lithium zinc iodide [Pmn2_1] by r2SCAN+rVV10 → largest squared coupling factor of the longitudinal thickness mode 1.4 %, highest longitudinal piezoelectric charge constant 7.6 pC/N, piezoelectric coefficient e_33 along the direction of its maximum 0.13 C/m2, max. clamped-film piezoelectric constant e31,f 0.14 C/m2, maximum longitudinal piezoelectric voltage coefficient 154.0 mV m/N, maximum energy harvesting figure of merit e31,f²/ε 0.4 GPa
L1₁-ordered CuPt by DFT-r2SCAN → cell volume per atom 13.6 Å³ per atom